DFT results

formula & space group & system & theory & result & expt. \\
\hline
Ni$_8$In$_2$Bi & P4/mmm & platinum substituting for nickel (site 2 of 3), 1 in 32 & r2SCAN meta-GGA & cell length a 3.716 Å; c 11.07 Å; average bond length at the dopant site (12 nearest neighbors) 2.665 Å; relative change in mean atomic volume 1.077 % & - \\
CaHf$_3$N & R$\bar{3}$m & - & r2SCAN meta-GGA & cell length a 6.479 Å; c 7.934 Å; D$_{calc}$ 10.18 g/cm^3; mean nearest-neighbour (NN) spacing 2.480 Å; mean Ca–neighbor distance (12 nearest neighbors) 3.240 Å & - \\
Ag$_2$Al & C2/c & - & r2SCAN meta-GGA & cell length a 8.474 Å; unit-cell parameter b 5.016 Å; c 5.472 Å; D$_{calc}$ 8.163 g/cm^3; mean nearest-neighbour (NN) spacing 2.793 Å; β angle of the conventional unit cell 121.9 ° & Ag2Al (Mg type (hP2), P63/mmc): density = 8.12 g/cm³ \\
CaNi$_4$Si$_2$ & P4$_2$/mnm & - & r2SCAN meta-GGA & cell length a 7.166 Å; c 3.604 Å; D$_{calc}$ 5.940 g/cm^3; mean nearest-neighbour (NN) spacing 2.379 Å; shortest interatomic distance d$_{min}$ 2.313 Å & - \\
TiTaAlC & P$\bar{6}$m2 & - & r2SCAN meta-GGA & cell length a 3.055 Å; c 13.85 Å & - \\
Au$_4$Ag$_5$In & C2/m & - & r2SCAN meta-GGA & cell length a 14.91 Å; unit-cell parameter b 4.173 Å; c 5.844 Å; D$_{calc}$ 13.48 g/cm^3; mean nearest-neighbour (NN) spacing 2.885 Å; β angle of the conventional unit cell 102.4 ° & - \\
Ca$_2$PdAl$_3$ & P6$_3$/mmc & sodium substituting for calcium, 1 in 12 & r2SCAN meta-GGA & cell length a 5.587 Å; c 8.881 Å; average bond length at the dopant site (16 nearest neighbors) 3.278 Å; relative change in mean atomic volume -0.448 % & - \\
Zr$_4$NiSn & P4/mcc & cadmium substituting for tin, 1 in 4 & r2SCAN meta-GGA & cell length a 6.713 Å; c 5.543 Å; average bond length at the dopant site (10 nearest neighbors) 2.984 Å; relative change in mean atomic volume -0.269 % & - \\
SrGeP$_2$O$_8$ & C2/m & tin substituting for germanium, 1 in 4 & r2SCAN meta-GGA & cell length a 7.923 Å; unit-cell parameter b 5.131 Å; c 7.400 Å; average bond length at the dopant site (6 nearest neighbors) 2.024 Å; relative change in mean atomic volume 2.423 % & - \\
CoAg$_4$Cu$_3$ & P3m1 & - & DFT (PBEsol) & cell length a 2.721 Å; c 17.56 Å & - \\
Al$_{2}$GaInO$_{6}$ & R$\bar{3}$ & Cd replacing In, 1 of 4 replaced & r2SCAN meta-GGA & cell length a 5.088 Å; c 14.12 Å; average bond length at the dopant site (6 nearest neighbors) 2.209 Å; relative change in mean atomic volume 0.486 % & - \\
BiNiF6 & R-3 & - & r2SCAN meta-GGA & cell length a 5.288 Å; c 14.35 Å & - \\
La$_6$RhSb$_2$ & P31m & - & DFT (PBEsol) & cell length a 8.624 Å; c 4.107 Å & - \\
InAl$_3$N$_3$As & Pm & tellurium substituting for arsenic, 1 in 4 & r2SCAN meta-GGA & cell length a 5.436 Å; unit-cell parameter b 3.399 Å; c 6.258 Å; average bond length at the dopant site (4 nearest neighbors) 2.590 Å; relative change in mean atomic volume 2.752 % & - \\
ScFeGe & P4/nmm & platinum substituting for iron, 1 in 8 & DFT (PBEsol) & cell length a 3.791 Å; c 6.556 Å; average bond length at the dopant site (12 nearest neighbors) 2.696 Å; relative change in mean atomic volume 1.600 % & - \\
GaAlBP$_3$ & P3m1 & zinc substituting for boron (site 1 of 2), 1 in 6 & r2SCAN meta-GGA & cell length a 3.664 Å; c 18.42 Å; average bond length at the dopant site (4 nearest neighbors) 2.410 Å; relative change in mean atomic volume 2.302 % & - \\